When orthorhombic LaBiO3 (lanthanum bismuth oxide) (Pnma) is calculated with LDA, the calculated band gap is 2.78 eV. We ran HSE on hexagonal Ba-Cu-Zn compound Ba2CuZn (10-10) (P63/mmc) (7.7 Å thick film) and found that its calculated band gap is 0.00 eV. When the (110) surface of MnFe2PdNi2 (P4/mmm) (5.5 Å film) is calculated with HSE, the calculated band gap is 0.00 eV. When the (111) face of cubic Rb2MnI6 (rubidium manganese iodide) (Fm-3m) (19.2 Å thick film) is calculated with PBEsol+DMFT, the calculated band gap is 0.54 eV. When a (10-10) film of CdO (about 13 Å thick) is calculated with HSEsol, the calculated band gap is 1.19 eV. We ran GGA-PBEsol on monoclinic Ta2TiSi5Ge (C2) and found that its calculated band gap is 0.00 eV. We ran HSE on tetragonal Ru-Co-Al compound Ru3CoAl4 (100) (I4/mmm) (10.4 Å thick film) and found that its calculated band gap is 0.00 eV. We ran HSE on rhombohedral Co-Cu compound Co3Cu (11-20) (R-3m) (3.7 Å thick film) and found that its calculated band gap is 0.00 eV. We ran TM on trigonal Ag-Al compound Ag2Al3 (P-3m1) and found that its calculated band gap is 0.00 eV. When monoclinic ordered Cd0.5Zn0.5Se0.5Te0.5 (010) (Cc) (4.3 Å thick film) is calculated with GGA-PBEsol, the calculated band gap is 2.17 eV. We ran HSE on tetragonal TaAsO5 (P4/n) and found that its calculated band gap is 5.64 eV. We ran HSE12s on tetragonal Mg-Ti-Au compound MgTiAu4 (110) (P4/mmm) (9.6 Å thick film) and found that its calculated band gap is 0.00 eV. When CoNi2Al2 (I4/mmm) is calculated with HISS, the calculated band gap is 0.00 eV. When the (11-20) surface of HfZrNb2N4 (P3m1) (6.1 Å film) is calculated with HSEsol, the calculated band gap is 0.00 eV. We ran HSE on monoclinic HfCu2Se2Te (110) (C2/m) (11.5 Å thick film) and found that its calculated band gap is 1.60 eV. We ran r²SCAN on the (010) surface of Ti2TaNb3 (P-1) (16.0 Å film) and found that its calculated band gap is 0.00 eV.